Relaxed structures from a DFT study of Nb on Si's site at the 30° Shockley partial in Si (Fd-3m)

They can include metastable forms and reference structures, such as a clean host or a free molecule. Learned potentials proposed many of the starting structures, and made any amorphous part.

The defect in the dipole's cell (NbSi575, charge +1), relaxed in r2SCAN:
576
Lattice="20.5541 -18.8822 0.9265 19.5229 18.8822 -0.7957 0 0 15.3992" pbc="T T T"
Si 11.99 9.028 -0.315
Si 27.567 9.819 -0.265
Si 25.382 6.67 -0.169
Si 25.361 9.019 -0.184
Si 14.229 9.808 -0.203
Si 14.254 12.177 -0.187
Si 16.551 3.53 -0.079
Si 23.232 3.528 -0.058
Si 16.498 5.887 -0.148
Si 23.173 5.88 -0.119
Si 18.724 6.665 -0.119
Si 18.705 9.022 -0.139
Si 20.929 9.805 -0.135
Si 20.938 12.161 -0.11
Si 16.498 12.946 -0.121
Si 23.157 12.948 -0.135
Si 16.559 15.306 -0.057
Si 23.193 15.304 -0.071
Si 21.024 2.738 -0.035
Si 18.799 16.101 -0.026
Si 12.38 -0.412 0.143
Si 18.927 -0.398 0.093
Si 25.769 -0.364 0.109
Si 14.553 0.388 0.074
Si 21.136 0.385 0.082
Si 28.043 0.437 0.117
Si 19.056 -2.751 0.188
Si 12.424 -2.78 0.267
Si 25.799 -2.719 0.284
Si 28.09 -6.655 0.414
Si 10.288 -6.036 0.433
Si 10.285 -3.727 0.434
Si 30.32 -5.83 0.515
Si 30.322 -3.436 0.47
Si 8.049 -6.73 0.555
Si 5.876 -2.773 0.666
Si 32.596 -2.718 0.768
Si 5.949 -0.392 0.843
Si 3.783 0.409 0.933
Si 32.692 -0.355 1.061
Si 39.543 -0.412 1.06
Si 37.349 0.401 1.085
Si 4.061 2.763 1.157
Si 6.33 3.529 1.24
Si 30.749 2.88 1.346
Si 6.375 5.894 1.319
Si 33.042 3.53 1.404
Si 33.104 5.904 1.482
Si 8.624 6.646 1.52
Si 28.701 6.702 1.613
Si 28.692 9.046 1.636
Si 10.873 9.84 1.583
Si 9.184 -0.625 1.715
Si 10.949 2.693 1.681
Si 13.134 5.878 1.683
Si 26.503 5.89 1.745
Si 15.355 9.028 1.735
Si 24.252 9.799 1.749
Si 13.173 3.514 1.765
Si 26.558 3.538 1.805
Si 19.842 5.878 1.814
Si 15.365 6.666 1.761
Si 22.059 6.662 1.804
Si 22.036 9.015 1.787
Si 17.587 9.806 1.782
Si 24.253 12.147 1.771
Si 17.605 12.166 1.807
Si 19.835 12.95 1.823
Si 17.681 2.742 1.868
Si 24.358 2.74 1.866
Si 19.898 3.524 1.876
Si 19.886 15.307 1.892
Si 22.111 16.105 1.877
Si 15.602 -0.401 2.046
Si 22.298 -0.401 1.995
Si 11.245 0.366 2.039
Si 17.809 0.389 2.012
Si 24.513 0.387 1.968
Si 17.958 -16.113 2.073
Si 20.188 -15.316 2.07
Si 20.241 -12.957 2.144
Si 20.185 -3.537 2.12
Si 15.729 -2.755 2.132
Si 22.406 -2.754 2.13
Si 15.801 -12.186 2.189
Si 22.473 -12.17 2.165
Si 15.809 -9.825 2.223
Si 22.496 -9.807 2.197
Si 18.03 -9.037 2.189
Si 24.732 -9.02 2.247
Si 18.014 -6.68 2.18
Si 24.737 -6.649 2.231
Si 13.572 -5.907 2.242
Si 20.234 -5.894 2.173
Si 13.53 -3.553 2.193
Si 26.98 -3.454 2.242
Si 29.318 -0.156 2.154
Si 11.387 -9.067 2.345
Si 26.976 -5.84 2.312
Si 9.169 -2.885 2.325
Si 29.22 -2.57 2.342
Si 29.199 -9.853 2.407
Si 11.377 -6.728 2.368
Si 31.441 -6.659 2.471
Si 6.941 -5.957 2.495
Si 6.96 -3.618 2.541
Si 33.686 -5.897 2.648
Si 33.724 -3.522 2.713
Si 7.252 0.365 2.692
Si 35.995 -2.793 2.8
Nb 31.631 1.14 2.792
Si 2.712 -0.408 2.851
Si 0.52 0.399 2.899
Si 36.25 -0.434 2.986
Si 34.076 0.387 3.131
Si 7.475 2.705 3.148
Si 34.157 2.792 3.331
Si 32.03 6.702 3.422
Si 9.746 3.431 3.537
Si 29.813 3.574 3.477
Si 9.751 5.823 3.479
Si 29.824 5.929 3.51
Si 11.989 9.029 3.536
Si 11.986 6.647 3.581
Si 14.226 9.816 3.645
Si 27.579 9.81 3.578
Si 14.318 2.734 3.731
Si 27.641 2.736 3.744
Si 16.494 5.881 3.702
Si 23.181 5.879 3.727
Si 18.72 6.663 3.73
Si 25.39 6.673 3.675
Si 18.705 9.02 3.709
Si 25.366 9.022 3.663
Si 20.929 9.805 3.713
Si 14.245 12.189 3.663
Si 20.944 12.163 3.737
Si 23.166 12.95 3.711
Si 16.489 12.952 3.731
Si 21.029 2.738 3.809
Si 16.544 3.523 3.771
Si 23.236 3.526 3.784
Si 16.542 15.313 3.807
Si 23.214 15.307 3.773
Si 18.782 16.102 3.827
Si 18.965 -0.398 3.927
Si 25.572 -0.399 3.936
Si 21.172 0.386 3.911
Si 27.768 0.38 3.865
Si 21.271 -16.116 3.986
Si 16.872 -15.314 4.02
Si 23.514 -15.321 4.015
Si 19.062 -2.752 4.033
Si 12.228 -0.43 4.048
Si 14.442 0.384 3.953
Si 16.904 -12.955 4.101
Si 23.573 -12.962 4.092
Si 19.132 -12.175 4.077
Si 19.142 -9.817 4.111
Si 21.369 -9.034 4.117
Si 21.354 -6.677 4.106
Si 16.904 -5.896 4.106
Si 23.582 -5.897 4.137
Si 16.853 -3.542 4.055
Si 23.537 -3.541 4.075
Si 12.417 -2.776 4.123
Si 25.76 -2.745 4.119
Si 25.816 -12.187 4.16
Si 12.505 -9.841 4.239
Si 25.843 -9.819 4.185
Si 14.711 -9.038 4.16
Si 14.693 -6.685 4.153
Si 28.083 -9.039 4.304
Si 28.093 -6.658 4.262
Si 10.245 -5.916 4.289
Si 10.226 -3.554 4.297
Si 30.339 -3.457 4.305
Si 8.046 -6.725 4.402
Si 30.329 -5.845 4.366
Si 5.917 -2.793 4.507
Si 6.128 -0.431 4.63
Si 32.619 -2.765 4.664
Si 3.919 0.391 4.735
Si 39.463 -0.41 4.927
Si 32.902 -0.437 5.025
Si 37.257 0.397 4.989
Si 4.08 2.755 4.995
Si 30.775 0.544 5.093
Si 6.343 3.519 5.073
Si 6.382 5.888 5.159
Si 33.119 3.627 5.293
Si 33.135 5.966 5.335
Si 30.927 2.857 5.419
Si 8.629 6.645 5.365
Si 10.873 9.837 5.436
Si 10.922 2.679 5.546
Si 13.125 5.867 5.536
Si 28.705 6.677 5.468
Si 28.694 9.028 5.478
Si 13.159 3.499 5.619
Si 26.497 5.895 5.597
Si 15.359 6.66 5.609
Si 22.06 6.661 5.649
Si 15.352 9.024 5.58
Si 22.036 9.014 5.634
Si 17.586 9.803 5.629
Si 24.251 9.796 5.597
Si 24.249 12.145 5.624
Si 17.686 2.742 5.713
Si 24.34 2.74 5.721
Si 19.901 3.524 5.721
Si 26.533 3.547 5.653
Si 19.844 5.878 5.66
Si 17.608 12.163 5.65
Si 19.837 12.95 5.668
Si 19.892 15.307 5.732
Si 22.119 16.106 5.714
Si 17.834 0.389 5.832
Si 24.461 0.389 5.849
Si 17.934 -16.12 5.938
Si 20.169 -15.321 5.92
Si 15.636 -0.403 5.851
Si 22.261 -0.403 5.867
Si 28.825 -0.419 5.86
Si 20.228 -12.964 5.997
Si 15.826 -12.154 6.048
Si 22.46 -12.178 6.016
Si 22.481 -9.819 6.047
Si 18.039 -9.026 6.042
Si 18.016 -6.672 6.034
Si 20.235 -5.892 6.025
Si 13.536 -3.559 6.04
Si 20.182 -3.537 5.971
Si 15.734 -2.757 5.972
Si 22.4 -2.756 5.981
Si 11.094 0.347 5.989
Si 15.822 -9.805 6.077
Si 24.716 -9.041 6.098
Si 24.707 -6.68 6.079
Si 13.576 -5.912 6.082
Si 26.901 -3.534 6.085
Si 11.386 -9.074 6.168
Si 11.379 -6.735 6.167
Si 26.941 -5.897 6.16
Si 29.139 -2.741 6.174
Si 29.199 -9.854 6.255
Si 31.443 -6.663 6.328
Si 6.935 -5.959 6.347
Si 9.145 -2.874 6.302
Si 6.944 -3.622 6.418
Si 33.689 -5.909 6.518
Si 33.735 -3.542 6.603
Si 2.762 -0.405 6.639
Si 7.092 0.394 6.642
Si 35.99 -2.773 6.668
Si 0.563 0.398 6.698
Si 36.127 -0.407 6.904
Si 9.143 -0.622 6.957
Si 33.919 0.433 7.023
Si 7.446 2.724 7.018
Si 34.162 2.788 7.182
Si 9.743 5.828 7.333
Si 32.02 6.726 7.279
Si 9.731 3.44 7.393
Si 29.814 3.577 7.393
Si 29.816 5.928 7.385
Si 11.983 6.646 7.432
Si 11.991 9.025 7.386
Si 27.571 9.809 7.413
Si 16.499 5.886 7.549
Si 25.381 6.672 7.526
Si 25.361 9.019 7.512
Si 14.232 9.803 7.496
Si 14.259 12.169 7.515
Si 14.332 2.734 7.578
Si 27.636 2.765 7.579
Si 16.552 3.529 7.618
Si 23.224 3.528 7.637
Si 23.172 5.88 7.577
Si 18.724 6.664 7.578
Si 18.705 9.021 7.558
Si 20.928 9.804 7.562
Si 20.938 12.161 7.586
Si 16.5 12.947 7.577
Si 23.157 12.948 7.561
Si 16.562 15.307 7.647
Si 23.193 15.305 7.624
Si 21.018 2.738 7.661
Si 18.802 16.103 7.672
Si 21.278 -16.117 7.826
Si 12.384 -0.413 7.843
Si 18.924 -0.399 7.79
Si 25.58 -0.405 7.788
Si 14.558 0.387 7.774
Si 21.13 0.385 7.775
Si 27.765 0.417 7.762
Si 16.863 -15.314 7.891
Si 23.521 -15.325 7.852
Si 23.576 -12.966 7.935
Si 19.131 -12.173 7.932
Si 16.846 -3.537 7.908
Si 23.528 -3.542 7.928
Si 19.055 -2.752 7.886
Si 16.909 -12.957 7.96
Si 25.82 -12.197 8.005
Si 19.145 -9.816 7.963
Si 25.841 -9.828 8.033
Si 14.707 -9.03 8.013
Si 21.369 -9.034 7.97
Si 14.685 -6.681 8.007
Si 21.353 -6.677 7.958
Si 16.896 -5.891 7.958
Si 23.579 -5.899 7.989
Si 12.425 -2.781 7.965
Si 25.751 -2.755 7.976
Si 12.492 -9.811 8.093
Si 28.083 -6.668 8.115
Si 10.289 -6.037 8.13
Si 10.285 -3.728 8.132
Si 28.081 -9.048 8.154
Si 8.051 -6.737 8.24
Si 30.32 -5.85 8.218
Si 30.323 -3.461 8.173
Si 5.875 -2.771 8.36
Si 32.594 -2.724 8.52
Si 5.947 -0.391 8.535
Si 3.78 0.41 8.623
Si 39.541 -0.411 8.745
Si 37.349 0.398 8.789
Si 4.058 2.763 8.854
Si 6.328 3.528 8.939
Si 32.805 -0.379 8.96
Si 6.373 5.892 9.018
Si 33.106 3.616 9.136
Si 33.132 5.953 9.178
Si 8.623 6.644 9.22
Si 30.902 2.868 9.328
Si 28.685 6.737 9.303
Si 28.683 9.071 9.323
Si 10.874 9.834 9.284
Si 9.183 -0.625 9.413
Si 10.949 2.692 9.381
Si 13.135 5.877 9.383
Si 26.496 5.903 9.445
Si 15.358 9.023 9.434
Si 24.251 9.8 9.446
Si 13.174 3.513 9.465
Si 26.535 3.551 9.507
Si 19.842 5.878 9.513
Si 15.367 6.662 9.459
Si 22.058 6.663 9.502
Si 22.036 9.016 9.484
Si 17.59 9.804 9.48
Si 24.252 12.149 9.468
Si 17.609 12.163 9.503
Si 19.838 12.949 9.521
Si 17.681 2.742 9.568
Si 24.34 2.744 9.567
Si 19.897 3.524 9.575
Si 19.891 15.306 9.588
Si 22.115 16.105 9.574
Si 15.608 -0.4 9.748
Si 22.261 -0.402 9.709
Si 28.818 -0.385 9.719
Si 11.245 0.366 9.737
Si 17.817 0.39 9.716
Si 24.456 0.391 9.693
Si 17.965 -16.118 9.783
Si 20.189 -15.319 9.769
Si 20.239 -12.962 9.845
Si 20.18 -3.536 9.822
Si 15.732 -2.753 9.832
Si 22.397 -2.755 9.834
Si 15.821 -12.153 9.899
Si 22.468 -12.179 9.864
Si 15.823 -9.805 9.926
Si 22.485 -9.82 9.897
Si 18.039 -9.024 9.891
Si 24.718 -9.042 9.948
Si 18.017 -6.672 9.881
Si 24.707 -6.681 9.931
Si 13.574 -5.903 9.941
Si 20.235 -5.89 9.875
Si 13.532 -3.55 9.893
Si 26.898 -3.532 9.94
Si 11.385 -9.058 10.046
Si 26.938 -5.895 10.012
Si 9.17 -2.886 10.023
Si 29.122 -2.714 10.028
Si 30.885 0.612 9.962
Si 29.198 -9.856 10.108
Si 11.377 -6.721 10.068
Si 31.449 -6.666 10.173
Si 6.94 -5.956 10.182
Si 6.96 -3.617 10.234
Si 33.699 -5.913 10.354
Si 33.747 -3.548 10.422
Si 7.248 0.364 10.389
Si 36.014 -2.78 10.502
Si 2.719 -0.408 10.542
Si 0.53 0.399 10.586
Si 36.292 -0.425 10.707
Si 34.132 0.384 10.791
Si 7.473 2.704 10.848
Si 34.203 2.762 10.997
Si 32.026 6.724 11.12
Si 9.745 3.43 11.236
Si 29.779 3.73 11.2
Si 9.75 5.822 11.18
Si 29.785 6.039 11.225
Si 11.991 9.027 11.237
Si 11.986 6.645 11.281
Si 14.231 9.806 11.346
Si 27.568 9.837 11.266
Si 14.319 2.735 11.432
Si 27.65 2.771 11.426
Si 16.495 5.881 11.402
Si 23.176 5.883 11.428
Si 18.721 6.663 11.43
Si 25.383 6.679 11.376
Si 18.706 9.02 11.409
Si 25.363 9.029 11.363
Si 20.93 9.805 11.413
Si 14.255 12.173 11.363
Si 20.945 12.163 11.437
Si 16.497 12.945 11.429
Si 23.167 12.95 11.411
Si 21.024 2.74 11.512
Si 16.545 3.524 11.473
Si 23.228 3.529 11.487
Si 16.557 15.303 11.497
Si 23.215 15.307 11.472
Si 18.793 16.102 11.525
Si 18.969 -0.395 11.642
Si 21.177 0.389 11.638
Si 27.71 0.408 11.619
Si 21.275 -16.116 11.686
Si 16.883 -15.311 11.729
Si 23.516 -15.321 11.715
Si 19.065 -2.748 11.739
Si 12.229 -0.428 11.747
Si 25.537 -0.395 11.656
Si 14.444 0.385 11.653
Si 16.919 -12.955 11.802
Si 23.574 -12.962 11.793
Si 19.138 -12.169 11.779
Si 19.147 -9.812 11.812
Si 21.371 -9.031 11.819
Si 21.354 -6.674 11.808
Si 16.908 -5.889 11.808
Si 23.58 -5.896 11.841
Si 16.856 -3.537 11.758
Si 23.531 -3.539 11.781
Si 12.418 -2.774 11.823
Si 25.751 -2.745 11.83
Si 25.817 -12.188 11.861
Si 12.51 -9.827 11.94
Si 25.842 -9.82 11.887
Si 14.715 -9.024 11.861
Si 14.697 -6.675 11.855
Si 28.083 -9.041 12.005
Si 28.092 -6.661 11.962
Si 10.245 -5.912 11.99
Si 10.227 -3.552 11.997
Si 30.343 -3.455 12.008
Si 8.04 -6.707 12.095
Si 30.33 -5.843 12.059
Si 5.919 -2.797 12.206
Si 32.631 -2.742 12.339
Si 6.126 -0.433 12.33
Si 3.917 0.39 12.436
Si 30.945 0.607 12.423
Si 39.509 -0.413 12.63
Si 33.002 -0.412 12.684
Si 37.325 0.395 12.676
Si 4.08 2.754 12.697
Si 6.344 3.519 12.774
Si 33.141 3.618 12.942
Si 6.383 5.888 12.86
Si 30.942 2.877 13.004
Si 33.145 5.954 13.015
Si 8.629 6.646 13.066
Si 10.873 9.843 13.135
Si 10.921 2.679 13.246
Si 13.126 5.867 13.237
Si 28.669 6.774 13.16
Si 28.676 9.097 13.181
Si 13.158 3.499 13.319
Si 26.529 3.549 13.344
Si 26.494 5.904 13.297
Si 15.36 6.658 13.311
Si 15.354 9.022 13.284
Si 22.036 9.015 13.336
Si 17.588 9.801 13.331
Si 24.25 9.798 13.3
Si 24.249 12.146 13.326
Si 17.686 2.744 13.416
Si 24.34 2.742 13.42
Si 19.902 3.526 13.426
Si 19.844 5.88 13.363
Si 22.06 6.663 13.353
Si 17.61 12.161 13.352
Si 19.84 12.949 13.37
Si 19.894 15.306 13.433
Si 22.122 16.106 13.417
Si 29.02 -0.334 13.474
Si 17.832 0.392 13.539
Si 17.954 -16.119 13.636
Si 20.181 -15.317 13.625
Si 15.635 -0.4 13.554
Si 22.297 -0.395 13.595
Si 24.511 0.395 13.602
Si 20.236 -12.959 13.697
Si 22.466 -12.171 13.718
Si 15.829 -12.148 13.74
Si 22.489 -9.811 13.748
Si 18.043 -9.02 13.742
Si 18.021 -6.667 13.735
Si 20.24 -5.885 13.729
Si 13.537 -3.554 13.741
Si 20.19 -3.531 13.677
Si 15.735 -2.754 13.674
Si 22.41 -2.749 13.692
Si 11.091 0.347 13.688
Si 15.827 -9.8 13.775
Si 24.723 -9.03 13.799
Si 24.721 -6.666 13.78
Si 13.578 -5.906 13.784
Si 26.93 -3.503 13.785
Si 11.388 -9.066 13.87
Si 11.382 -6.729 13.87
Si 26.955 -5.873 13.858
Si 29.165 -2.679 13.859
Si 29.2 -9.852 13.956
Si 31.443 -6.654 14.026
Si 9.144 -2.874 14.003
Si 6.935 -5.96 14.053
Si 6.943 -3.623 14.122
Si 33.694 -5.91 14.206
Si 33.742 -3.546 14.271
Si 2.771 -0.406 14.35
Si 7.089 0.392 14.345
Si 36.004 -2.783 14.352
Si 0.575 0.398 14.409
Si 36.206 -0.425 14.578
Si 9.14 -0.622 14.658
Si 34.018 0.397 14.67
Si 7.446 2.722 14.718
Si 34.164 2.755 14.844
Si 29.75 3.689 14.88
Si 9.744 5.828 15.033
Si 29.805 6.009 15.035
Si 32.035 6.716 14.964
Si 9.731 3.44 15.093
Si 11.982 6.648 15.131
Si 14.331 2.735 15.278
Si 27.648 2.754 15.259
Si 21.285 -16.116 15.529
Si 16.856 -15.314 15.579
Si 23.526 -15.323 15.556
Si 16.91 -12.959 15.649
Si 23.58 -12.963 15.636
Si 19.133 -12.17 15.63
Si 16.846 -3.536 15.608
Si 23.564 -3.518 15.632
Si 25.823 -12.192 15.706
Si 19.15 -9.812 15.662
Si 25.846 -9.821 15.734
Si 14.71 -9.029 15.709
Si 21.376 -9.024 15.67
Si 14.686 -6.679 15.707
Si 21.368 -6.665 15.658
Si 16.897 -5.89 15.658
Si 23.598 -5.878 15.691
Si 12.5 -9.817 15.793
Si 28.083 -9.038 15.854
